1. germanium (Ge), substitutional In, chemical potentials referenced to the elemental phases: r2SCAN with HSE06 band edges (remark: an unsure finite-size correction; not checked against measurements) ΔHf (EF = E_VBM + Eg/2) 0.47 eV, q minimizing the formation energy E_f(q) at EF = Eg/2 above the VBM -1 e
2. Al7InN8 (space group Cm), B at the N position, ordered alloy, Wyckoff position 2a, coordinated by 4 Al at an average distance of 1.94 Å, chemical potentials referenced to the elemental phases: r2SCAN with HSE06 band edges (remark: not checked against measurements) ΔHf (EF = E_VBM + Eg/2) 6.62 eV, q minimizing the formation energy E_f(q) at EF = Eg/2 above the VBM 0.00 e
3. YAl3N4 (space group Cm), Mg on Y's site, an ordered alloy, with the pure elements as reservoirs: rev-vdW-DF2 with HSE06 band edges (remark: not checked against measurements) ΔHf (EF = E_VBM + Eg/2) 0.80 eV, q minimizing the formation energy E_f(q) at EF = Eg/2 above the VBM -1 e
4. arsenic(III) selenide (As2Se3) (space group C2/m), Ru at an interstitial site, chemical potentials referenced to the elemental phases: rev-vdW-DF2 with HSE06 band edges (remark: a lower state may be missing; not checked against measurements) ΔHf (EF = E_VBM + Eg/2) 0.82 eV, q minimizing the formation energy E_f(q) at EF = Eg/2 above the VBM 2 e